DFT results

With DFT-r2SCAN, we obtain for an O atom (bonded to 2 In and 1 Zn; 3.94 Å from the defect) at an O vacancy (charge 0; the missing O was bonded to 1 In, 2 Ga and 1 Zn; nearest metals In at 1.7 Å, Ga at 2.0 Å, Zn at 2.1 Å, Ga at 2.2 Å and In at 3.7 Å) in In-Ga-Zn oxide (amorphous, 3:1:2 metal atomic ratio) (remark: such values missed their lab check; a learned potential made the glass; it may ionize in a larger cell) a quadrupole coupling C_Q of ¹⁷O of 4.31 MHz and a field-gradient asymmetry η of 0.25.
With RPBE ΔSCF on r²SCAN+rVV10 geometries, we obtain for an O atom (in C10H10Co2O4; bonded to C; O-C 1.15 Å; one of 2 alike) of reacted dicobalt hexacarbonyl tert-butylacetylene (split into C10H10Co2O4 (on Ir), CO (on Ir and O) and CO2 (with O from the slab, with no bond to the surface)) on Ir(111), with a quarter layer of O in fcc hollows (2×2) (coverage 0.98 per nm²) (remark: its lab check passed, but had no case like this; other products may be lower) a core-level O 1s binding energy (from the Fermi level, calibrated to one measured line) of 531.86 eV.
With transition-state theory on ωB97M-V//r²SCAN+rVV10, we obtain for the reaction O-H* + HfCp(NMe2)3 → O-Hf(C5H5)(NMe2)2* + HNMe2 (HfCp(NMe2)3 = (cyclopentadienyl)tris(dimethylamido)hafnium) at a full inhibitor layer of pivalic acid (bound by tBuCOOH + OH* → C5H9O2* + H2O; 3.3 per nm²), less one molecule per cell, on amorphous HfO2 surface with an OH density of 6.7 nm⁻² (10 Pa gas pressure, 1.19 nm² cell) (remark: not checked against measurements; one patch of a glass that a learned potential made; with estimated vibrations) a log10 of the rate constant of the reaction from the adsorbed state in s⁻¹ (250 °C) of -12.3.
With scalar-relativistic r²SCAN, we obtain for an isolated system of one neutral helium atom and one neutral palladium atom (energy: CM frame, scattering: classical, potential: repulsive part, state: lowest found) (remark: not checked against measurements) a momentum-transfer cross section (at 100 eV) of 1.50 Å², a momentum-transfer cross section (at 300 eV) of 0.788 Å², a momentum-transfer cross section (at 1000 eV) of 0.336 Å² and a momentum-transfer cross section (at 3000 eV) of 0.121 Å².
Calculations on the gas-phase dissociative ionization e⁻ + Ge(allyl)Cl3 → Ge(allyl)Cl2 + Cl⁺ + 2 e⁻ with r²SCAN-D4//ωB97X-D3(BJ) (remark: not checked against measurements) yield a thermochemical threshold energy at 0 K of 16.87 eV.
Calculations on the gas-phase reaction MoCl → Mo + Cl with a collision-limit estimate on ωB97M-V//PBE0-D3(BJ) (remark: not checked against measurements) yield a log10 of an upper bound on the high-pressure rate constant in s⁻¹ (200 °C) of -27.0, a log10 of an upper bound on the high-pressure rate constant in s⁻¹ (300 °C) of -19.8 and a log10 of an upper bound on the high-pressure rate constant in s⁻¹ (400 °C) of -14.7.
With DD-r²SCAN + one-dimensional multiphonon theory with HSE06 coupling, we obtain for an O monovacancy (VO) in α-Al2O3 (space group R-3c) (net spin moment: 0 μB for charge 0, 1 μB for charge -1) (remark: one charge is never the lowest (negative U); from an extrapolated curve; such values missed their lab check badly, and real capture can be far faster) a direct multiphonon capture cross-section at 300 K (electron capture at charge 0) of 4.8e-17 cm².
Calculations on thermal ALD of NiAl on Al/Ni-terminated NiAl(110) from Ni(PF3)4, then Al(CH3)3, then H2 (doses: 10 Pa for 2 s then 100 Pa for 10 s then 100 Pa for 10 s, with 5 s purges) with a mean-field microkinetic model on rev-vdW-DF2 (worse than guessing on published processes) (remark: this model missed its lab check; no growth of NiAl, with solid C favoured; that may be false, as this functional puts deposition too far uphill; not yet steady) yield a net Al growth per cycle (100 °C) of 0.0099 atoms/nm², a net Ni growth per cycle (100 °C) of 0.00 atoms/nm², a net Al growth per cycle (200 °C) of 0.00 atoms/nm², a net Ni growth per cycle (200 °C) of 0.00 atoms/nm², a net Al growth per cycle (400 °C) of 0.28 atoms/nm² and a net Ni growth per cycle (400 °C) of 0.00 atoms/nm².
With rev-vdW-DF2, we obtain for the fragmentation of BH2OCH(CH2N(CH3)2)(CH3) adsorbed on Ni(111) into the surface species BH2 and 1-(dimethylamino)propan-2-olate (dmap: 1-dimethylamino-2-propoxide) (remark: not checked against measurements) a reaction energy (each species adsorbed separately) of 0.41 eV.
Calculations on an O atom (bonded to 2 In and 2 Ga at 1.88 to 2.27 Å) in amorphous InGaZnO4 of low density (4.75 g/cm³) (defect-free, quenched sample 3) with r²SCAN with semicore states (remark: such values missed their lab check; a learned potential made the glass) yield a quadrupole coupling C_Q of ¹⁷O of 2.55 MHz.
With DD-r²SCAN, we obtain for interstitial As in diamond cubic Si (space group Fd-3m) (net spin 0 μB at charge +1 and 1 μB at charge 0) (remark: such values missed their lab check) a vertical emission energy if radiative (electron capture at charge +1) of 0.52 eV, a vertical photoionization energy (electron release from charge 0) of 1.12 eV and a vertical photoionization energy (hole release from charge +1) of 0.63 eV.
Calculations on the aqueous reaction H2O2 + SiH(SiH3)(OSiH3)2 → H2O + SiH(OSiH3)3 (undissociated molecules at 1 mol/L in pure water, no explicit solvent) with ωB97M-V/C-PCM//B3LYP-D4 (remark: checked against only a few measurements) yield a Gibbs energy of reaction at 25 °C of -553.8 kJ/mol.
With harmonic transition-state theory on rev-vdW-DF2, we obtain for the dissociation of adsorbed Mo(NH3)Br into adsorbed Mo(NH2)Br and H on Mo/N-terminated β-Mo2N(001) (remark: this method missed its lab check on barriers; the program warned about an electronic state) a log10 of the backward rate constant in s⁻¹ (300 °C, per site at unit coverages) of -1.9.
With HSE06 on r²SCAN geometries, we obtain for an O atom (bonded to 1 In, 2 Ga and 1 Zn; 2.66 Å from the defect) at interstitial H (charge +1; as a hydroxyl; nearest metals Ga at 2.4 Å, In at 2.5 Å, Ga at 2.7 Å, Ga at 2.8 Å and In at 3.2 Å) in amorphous In-Ga-Zn oxide (In:Ga:Zn = 2:2:1) (remark: such values missed their lab check; a learned potential made the glass; the sign means little, as η is near 1) a quadrupole coupling C_Q of ¹⁷O of -3.96 MHz.
With r²SCAN-D4/SMD//B3LYP-D4, we obtain for the breaking of the Si-N bond by HF2⁻(aq) in SiN_x modeled as the cluster Si(NHSiH3)2(OH)-NHSiH3 (3 additional explicit H₂O, etchant at 1 mol L⁻¹, associative reaction path) (remark: this method missed its lab check) a Gibbs energy of the product complex relative to the separated reactants (25 °C) of -40.6 kJ/mol.
Calculations on an In atom (bonded to 4 O; 3.94 Å from the defect) at interstitial H (charge +1; as a hydroxyl; nearest metals In at 2.5 Å, In at 2.7 Å, In at 2.7 Å, In at 2.9 Å and In at 3.2 Å) in amorphous In-Ga oxide (In:Ga = 3:1) with LAK on r²SCAN geometries (remark: such values missed their lab check, which had only other elements; a learned potential made the glass) yield a quadrupole coupling C_Q of ¹¹⁵In of -321 MHz.